Calculated properties

| Compound | Symmetry | Case | Method | Remark | Result |
|---|---|---|---|---|---|
| monoclinic In2Sn3S7 (indium tin sulfide) | P21/m | (100)-oriented surface, outermost layer S, subsurface SnS, from the bulk band edges | HSE06 | - | valence band maximum below the vacuum level 5.85 eV |
| CsCl-type RhFe (111) | - | outermost layer Fe, subsurface Rh | r2SCAN | - | vacuum work function 3.95 eV |
| triclinic HfZrO4 (hafnium zirconium oxide) | P-1 | (1-11)-oriented surface, outermost layer O, subsurface O and O, from the bulk band edges | HSE06 | - | valence band maximum below the vacuum level 7.86 eV |
| wittichenite Cu3BiS3 (001) | - | outermost layer Cu, subsurface S | r2SCAN | - | computed energy gap at the surface 1.00 eV |
| trigonal AlYTeO6 | P-31c | Sb-for-Te substitution, in the growth limit that most favours this defect | r2SCAN with HSE06 band edges | further charges may be stable | defect formation energy of the +1 charge state for EF at the valence band edge 2.63 eV; defect formation energy of the 0 charge state for EF at the valence band edge 1.73 eV; defect formation energy of the -1 charge state for EF at the valence band edge 3.30 eV |
| wurtzite GaN | - | Li-for-Ga substitution | HSE06 | shallow levels aren't counted | highest stable charge state q_max 1 e; lowest charge at which the defect is stable -2 e |
| rhombohedral TiBaO3 | - | F-for-O substitution, in the growth limit that most favours this defect | r2SCAN with HSE06 band edges | further charges may be stable | midgap formation energy -1.41 eV |
| RbGd2CuSe4 | Cmcm | (011) surface, ending in Cu over Se and Se, from the bulk band edges | r2SCAN+rVV10 | - | valence band maximum below the vacuum level 5.05 eV |
| vacancy-ordered double perovskite PdK2Cl6 | - | neutral missing Cl atom, μ_Cl at the Cl-rich limit | r2SCAN | - | E_form 1.11 eV |
| trigonal Mg2SeS | P3m1 | Se-on-S antisite defect | r2SCAN with HSE06 band edges | Its formation energy is below zero at every Fermi level, so either the crystal takes up this defect in bulk, or a competing phase that would limit it isn't listed | photoluminescence linewidth at 300 K for recombination of a conduction-band electron with the defect in charge state +1 0.65 eV |
| monoclinic Cr2TiTe4 (chromium titanium telluride) | C2/m | (20-1)-oriented surface, outermost layer Te, subsurface Cr | r2SCAN+rVV10 | - | surface formation energy 0.44 J/m² |
| L12 AlFe3 (110) | Pm-3m | outermost layer 2 Fe, subsurface FeAl | r2SCAN | - | vacuum work function 3.89 eV |
| monoclinic Be2Si2As3P | C2 | O-for-As substitution, 2a (0, 0.24, 0), allowed μi giving the lowest defect ΔHf | r2SCAN with HSE06 band edges | - | midgap formation energy 3.29 eV |
| hexagonal ZrS2 (zirconium sulfide) | P63mc | missing Zr atom, in the growth limit that most favours this defect | r2SCAN+rVV10 with HSE06 band edges | - | midgap formation energy 3.23 eV |
| LaLu0.25Rh0.75O3 | Pnma | random alloy | r2SCAN | - | average nearest-neighbor distance d(Lu–O) 2.16 Å; average nearest-neighbor distance d(Rh–O) 2.07 Å |
| Sr0.25Ca0.75WO4 | I41/a | random alloy | r2SCAN | - | mixing energy 4.8 meV/atom; mixing enthalpy interaction parameter 0.152 eV per shared site; crystal density 6.19 g/cm³; volume in excess of the Vegard's law prediction 0.1 % |